| Compound | Space group | Method | Result |
|---|---|---|---|
| rhombohedral BrF<sub>6</sub>Na | R-3 | r²SCAN | unsigned quadrupole coupling constant (QCC) of Br 1.81 MHz; highest Br NQR frequency 0.904 MHz; V<sub>zz</sub>(F) 20.4 ×10²¹ V/m²; fluorine electric field gradient (EFG) asymmetry parameter 0.04 |
| LaNi2AsN | Cmcm | r²SCAN | absorptive part of the interband relative permittivity at 3 eV 7.7; absorptive part of the interband relative permittivity at 5 eV 7.4 |
| monoclinic CsF<sub>6</sub>FeGa | C2 | r²SCAN+U | electron effective mass m<sub>e</sub>* along the b direction 0.54 mₑ; conduction-band effective mass along a 0.55 mₑ; electron m* (∥ c) 0.63 mₑ |
| orthorhombic AgAl<sub>2</sub>Cu<sub>5</sub> | Pbam | r²SCAN | absorptive part of the interband relative permittivity at 3 eV 12; absorptive part of the interband relative permittivity at 5 eV 6.4 |
| Ag2AuSiS4 | I-42m | r²SCAN | absorption cross section per unit volume of a small sphere in water from 400 to 700 nm 5.4 μm²/μm³; absorption cross section per unit volume of a small sphere in water from 700 to 1350 nm 12 μm²/μm³ |
| orthorhombic HScSe<sub>2</sub> | Pmn2<sub>1</sub> | r²SCAN+rVV10 | V<sub>zz</sub>(Sc) 1.20 ×10²¹ V/m²; scandium electric field gradient (EFG) asymmetry parameter 0.23; unsigned quadrupole coupling constant (QCC) of Sc 6.38 MHz; highest Sc NQR frequency 1.36 MHz; V<sub>zz</sub>(H) 1.70 ×10²¹ V/m²; hydrogen electric field gradient (EFG) asymmetry parameter 0.00 |
| triclinic Ag<sub>2</sub>Br<sub>8</sub>OsRb | P-1 | r²SCAN+rVV10 | 4p-projected electron count per Br site in the occupied bands 5.4; occupied Br 4p band center relative to the Fermi level -2.72 eV |
| tetragonal PtRh<sub>2</sub>Sc<sub>5</sub> | I4/mcm | r²SCAN | absorptive part of the interband relative permittivity at 3 eV 16; absorptive part of the interband relative permittivity at 5 eV 7.5 |
| scheelite-type AgTcO4 | I41/a | r²SCAN | V<sub>zz</sub>(Ag) -2.01 ×10²¹ V/m²; silver electric field gradient (EFG) asymmetry parameter 0.00; V<sub>zz</sub>(Tc) 2.64 ×10²¹ V/m²; technetium electric field gradient (EFG) asymmetry parameter 0.00; unsigned quadrupole coupling constant (QCC) of Tc 8.25 MHz; highest Tc NQR frequency 1.37 MHz |
| trigonal BaInSb | P3m1 | r²SCAN+rVV10 | volume 35.8 Å^3/atom |
| orthorhombic As<sub>2</sub>Ni<sub>6</sub>Sb<sub>4</sub>Sr<sub>3</sub> | Immm | r²SCAN | absorption cross section per unit volume of a small sphere in water from 400 to 700 nm 24 μm²/μm³; absorption cross section per unit volume of a small sphere in water from 700 to 1350 nm 7.0 μm²/μm³ |
| monoclinic AgAsS<sub>2</sub> | Cc | r²SCAN | centroid of the occupied S 3p PDOS (E<sub>VBM</sub> = 0) -3.36 eV |
| monoclinic GaNiRh<sub>6</sub> | C2/m | r²SCAN | unsigned quadrupole coupling constant (QCC) of Ga 3.21 MHz; highest Ga NQR frequency 1.65 MHz |
| rhombohedral AuCo<sub>2</sub>Sc<sub>4</sub> | R-3m | r²SCAN | elastic stiffness constant C<sub>11</sub> 133 GPa; elastic stiffness constant C<sub>12</sub> 63.9 GPa; elastic stiffness constant C<sub>13</sub> 56.5 GPa; elastic stiffness constant C<sub>33</sub> 127 GPa; elastic stiffness constant C<sub>44</sub> 54.5 GPa; elastic stiffness constant C<sub>14</sub> 14.9 GPa |
| rhombohedral Ag<sub>3</sub>Pt | R-3m | r²SCAN | elastic stiffness constant C<sub>11</sub> 230 GPa; elastic stiffness constant C<sub>12</sub> 107 GPa; elastic stiffness constant C<sub>13</sub> 92.8 GPa; elastic stiffness constant C<sub>33</sub> 214 GPa; elastic stiffness constant C<sub>44</sub> 29.9 GPa; elastic stiffness constant C<sub>14</sub> 14.7 GPa |
| monoclinic O<sub>6</sub>TiV<sub>2</sub> | Cm | r²SCAN+U | average Bader charge of Ti 2.38 e; average Bader charge of V 2.20 e; average Bader charge of O -1.13 e |